| crystal | space group | system | method | remark | result |
|---|---|---|---|---|---|
| hafnium zirconate | Pc, #7 | Sr-for-Hf substitution complexed with a C-for-O substitution (Sr_{Hf}–C_{O}), polar orthorhombic phase, Hf and Zr in alternate (001) planes, charge -2, at a 4-fold site of O, C1 symmetry | PBEsol at r²SCAN's lattice | - | C–O bond length at the defect 1.537 Å |
| Si(100)-(2×1):H,NH2 with one of each on every dimer and all NH2 along the same edge of the row | - | C atom (in C5H2F6O2; bonded to O and 2 C, and to Si of the surface) of reacted hexafluoroacetylacetone (enol) (inserted into a surface Si-Si bond), coverage 0.85 per nm² | r²SCAN+rVV10 | other products may be lower | internuclear distance of the carbon-oxygen bond 1.42 Å; shortest C-C bond distance 1.51 Å; upper end of the C–C bond-length range 1.54 Å; adsorbate–surface C–Si bond length 1.97 Å; height along the surface normal, measured from the adsorbate-free slab's topmost heavy atom 0.0 Å |
| hafnium(IV) oxide | Pca21, #29 | Si-for-Hf substitution complexed with a C-for-O substitution (Si_{Hf}–C_{O}), charge +2, at a 4-fold site of O, C1 symmetry | DFT-r2SCAN | the structure may be metastable in r2SCAN | d_min(C–O) at the defect (96-atom host supercell, 1 k-point) 1.458 Å; average Si–O bond length (3 bonds of the defect Si, 96-site supercell, single k-point) 1.671 Å; total spin magnetic moment 0 μ_B |
| p(2×1)-O/Mo(110) (0.5 ML, threefold hollow) | - | C atom (in C12H27HfO3; bonded to O and 3 C; one of 3 alike) of reacted Hf(OtBu)4 (split into C12H27HfO3 (on O) and C4H9O (on Mo)), coverage 0.55 per nm² | r²SCAN+rVV10 | other products may be lower | internuclear distance of the carbon-oxygen bond 1.42 Å; shortest C-C bond distance 1.52 Å; upper end of the C–C bond-length range 1.53 Å; height along the surface normal, measured from the adsorbate-free slab's topmost heavy atom 3.4 Å |